DFT results

Si-I, aluminum-gold pair (AlSi–AuSi), overall spin moment 1 μB when the defect charge is -1, 0 μB when it is -2 / HISS / mass-weighted displacement ΔQ between charge states -1 and -2 2.26 amu^½ Å / maximum ionic displacement between the -1 and -2 charge states 0.12 Å
interstitial H near the interface of orthorhombic Hf0.5Zr0.5O2(100) on amorphous SiO2, 0.9 Å into the amorphous SiO2 from interface 1, bonded to 1 O at charge +1, bonded to 1 Si at charge -1 / HSE06 (remark: one site in one model; a metastable level; the H stays a proton, with its electrons on the stack's own atoms; this method missed its lab check; includes rebonding) / mass-weighted displacement ΔQ between charge states 0 and -1 9.4 amu^½ Å
low quartz (SiO2), interstitial hydrogen atom (H_i), overall spin moment 0 μB when the defect charge is +1, 1 μB when it is 0 / HSE06 (remark: one charge is never the lowest (negative U)) / mass-weighted displacement ΔQ between charge states +1 and 0 4.31 amu^½ Å / maximum ionic displacement between the +1 and 0 charge states 1.53 Å
alpha-Al2O3 (space group R-3c), rhodium-for-aluminum substitution (RhAl), overall spin moment 1 μB when the defect charge is -1, 2 μB when it is -2 / DD-r²SCAN / mass-weighted displacement ΔQ between charge states -1 and -2 2.00 amu^½ Å / maximum ionic displacement between the -1 and -2 charge states 0.16 Å